Simulation summary

Formula	Method	Remark	Result
reaction [CH3][N]1[Si]2[N]([CH3])[C]12[CH3]* → cyclo[C(CH3)(NCH3)N(CH3)Si]* on Ru(10-11)	harmonic transition-state theory on r²SCAN+rVV10//rev-vdW-DF2	the same calculation in rev-vdW-DF2 missed its lab check on barriers; a bond is so stretched that an adsorbate may be little more than its pieces; further bonds break past the saddle	log10(kf/s⁻¹) at 200 °C 11.8; log10(kf/s⁻¹) at 300 °C 12.4; log10(kf/s⁻¹) at 400 °C 12.9
*CH3CH2CHCH2 → *CH3CHCHCH2 + *H over Rh(211)	harmonic transition-state theory on optB88-vdW//rev-vdW-DF2	the same calculation in rev-vdW-DF2 missed its lab check on barriers	log10(kf/s⁻¹) at 200 °C 12.3; log10(kf/s⁻¹) at 300 °C 12.4; log10(kf/s⁻¹) at 400 °C 12.5; lg(k_rev/s⁻¹) at 300 °C, site-normalised, unit coverages 6.4; log10 γ at 300 °C, γ = reaction probability per gas-surface collision 0.0
conversion of the ring species cyclo[C(CHCH3)CHCHCHCH]* to cyclo[C(CHCH2)CHCHCHCH]* with release of H* onto Ir(111)	harmonic transition-state theory on RPBE//rev-vdW-DF2	-	log10(kf/s⁻¹) at 200 °C 4.6; log10(kf/s⁻¹) at 300 °C 6.1; log10(kf/s⁻¹) at 400 °C 7.1; lg(k_rev/s⁻¹) at 300 °C, site-normalised, unit coverages 6.2; log10 γ at 300 °C, γ = reaction probability per gas-surface collision -0.1
surface reaction MoHF5(ads) + H(ads) → MoF5(ads) + H2(ads) on Mo(110)	harmonic transition-state theory on r²SCAN+rVV10//rev-vdW-DF2	the same calculation in rev-vdW-DF2 missed its lab check on barriers; only an estimate, as no saddle converged	log10 k_fwd (s⁻¹ per site, unit coverages) at 200 °C 0.9; log10 k_fwd (s⁻¹ per site, unit coverages) at 300 °C 3.4; log10 k_fwd (s⁻¹ per site, unit coverages) at 400 °C 5.1; lg(k_rev/s⁻¹) at 300 °C, site-normalised, unit coverages 4.8
the reaction CNH* → NH* + C* on Al/Ir-terminated IrAl(110)	harmonic transition-state theory on optB88-vdW//rev-vdW-DF2	the same calculation in rev-vdW-DF2 missed its lab check on barriers	log10(kf/s⁻¹) at 200 °C -9.8; log10(kf/s⁻¹) at 300 °C -6.1; log10(kf/s⁻¹) at 400 °C -3.5; lg(k_rev/s⁻¹) at 300 °C, site-normalised, unit coverages 2.2
breakdown of CH3NC(CH3)NC already adsorbed on Al/Ni-terminated NiAl(110) into CH3CNCH3* and CN*	harmonic transition-state theory on RPBE//rev-vdW-DF2	-	log10(kf/s⁻¹) at 200 °C 0.6; log10(kf/s⁻¹) at 300 °C 2.7; log10(kf/s⁻¹) at 400 °C 4.2; lg(k_rev/s⁻¹) at 300 °C, site-normalised, unit coverages 7.0
conversion of the ring species cyclo[C(CHCH)CHCHCHCH]* to cyclo[C(CHC)CHCHCHCH]* with release of H* onto Co(0001)	harmonic transition-state theory on RPBE//rev-vdW-DF2	-	log10(kf/s⁻¹) at 200 °C 8.2; log10(kf/s⁻¹) at 300 °C 9.1; log10(kf/s⁻¹) at 400 °C 9.7; lg(k_rev/s⁻¹) at 300 °C, site-normalised, unit coverages 8.7
*CH2 → *CH + *H on Al3Ti(110) (Al-terminated)	harmonic transition-state theory on optB88-vdW//rev-vdW-DF2	the same calculation in rev-vdW-DF2 missed its lab check on barriers	log10(kf/s⁻¹) at 200 °C 7.2; log10(kf/s⁻¹) at 300 °C 8.2; log10(kf/s⁻¹) at 400 °C 8.9; lg(k_rev/s⁻¹) at 300 °C, site-normalised, unit coverages 10.1
*CH2C(C)OH → *CHC(C)OH + *H over Cu(111)	harmonic transition-state theory on rev-vdW-DF2	this method missed its lab check on barriers	log10(kf/s⁻¹) at 200 °C -0.9; log10(kf/s⁻¹) at 300 °C 1.4; log10(kf/s⁻¹) at 400 °C 3.1; lg(k_rev/s⁻¹) at 300 °C, site-normalised, unit coverages 7.5
loss of one F atom from adsorbed SiH2F2 to the Ni/Si-terminated NiSi(111) surface, leaving SiH2F* and F*	harmonic transition-state theory on r²SCAN+rVV10//rev-vdW-DF2	the same calculation in rev-vdW-DF2 missed its lab check on barriers	log10(kf/s⁻¹) at 200 °C 6.1; log10(kf/s⁻¹) at 300 °C 7.0; log10(kf/s⁻¹) at 400 °C 7.7; lg(k_rev/s⁻¹) at 300 °C, site-normalised, unit coverages -2.5; log10 γ at 300 °C, γ = reaction probability per gas-surface collision -5.7
*CH3CH → *CH3C + *H over Ni(111)	harmonic transition-state theory on r²SCAN+rVV10//rev-vdW-DF2	the same calculation in rev-vdW-DF2 missed its lab check on barriers	log10(kf/s⁻¹) at 200 °C 11.6; log10(kf/s⁻¹) at 300 °C 11.9; log10(kf/s⁻¹) at 400 °C 12.1; lg(k_rev/s⁻¹) at 300 °C, site-normalised, unit coverages 6.6
surface reaction Ti(CH3)Cl3(ads) + H(ads) → TiCl3(ads) + CH4(ads) on Si-terminated C49 TiSi2(021) (a < c < b setting)	harmonic transition-state theory on optB88-vdW//rev-vdW-DF2	the same calculation in rev-vdW-DF2 missed its lab check on barriers; a lower minimum lies just before the saddle; DFT didn't follow the whole path	log10 k_fwd (s⁻¹ per site, unit coverages) at 200 °C 6.9; log10 k_fwd (s⁻¹ per site, unit coverages) at 300 °C 7.7; log10 k_fwd (s⁻¹ per site, unit coverages) at 400 °C 8.2
breakdown of Al(CH2CHCH2)(CH3) already adsorbed on Al/Rh-terminated RhAl(110) into Al(CH2CHCH2)* and CH3*	harmonic transition-state theory on RPBE//rev-vdW-DF2	-	log10(kf/s⁻¹) at 200 °C 5.6; log10(kf/s⁻¹) at 300 °C 7.1; log10(kf/s⁻¹) at 400 °C 8.1; lg(k_rev/s⁻¹) at 300 °C, site-normalised, unit coverages 9.0